Calculations on the Cl_C–N_i complex in 4H-carborundum (4H polytype, charge -1, spin 1/2, on the hexagonal site of C, about Cs symmetry, nucleus: C with 4 Si at 1.88 to 1.89 Å, 3.54 Å from the atom with the most spin, mean of 2 alike) with HSE06 yield an A(¹³C) principal value (smallest in magnitude) of 23.0 MHz, a middle principal component of the carbon-13 HFC tensor (ordered by magnitude) of 23.1 MHz, a largest-magnitude principal value of the ¹³C hyperfine tensor of 23.7 MHz and a part of the ¹³C hyperfine constant a_iso due to core-electron spin polarization of 0.62 MHz.
Calculations on Mg on C's site next to Sn on C's site in C in Fd-3m (charge +2, spin 1, about C3v symmetry, nucleus: C with 4 C at 1.50 to 1.55 Å, 1.5 Å from the atom with the most spin, mean of 3 alike) with HSE06 (remark: probably depends on the cell's size) yield an A(¹³C) principal value (smallest in magnitude) of -3.21 MHz, a middle principal component of the carbon-13 HFC tensor (ordered by magnitude) of -5.34 MHz, a largest-magnitude principal value of the ¹³C hyperfine tensor of -5.43 MHz and a part of the ¹³C hyperfine constant a_iso due to core-electron spin polarization of -0.16 MHz.